First-principles data

CaZn2P2 [P-3m1] by r²SCAN+rVV10 → shear modulus 51 GPa, modulus of elasticity in tension 126 GPa
GaZn2O2N [P63mc] by DFT-HSE06 → mean atomic volume 11.7 Å3/atom
Bi2Na4O5(011) surface [P-1] by DFT-r2SCAN → surface energy 0.41 J/m^2
InCdDy [P-62m] by DFT-r2SCAN → bulk modulus K 68 GPa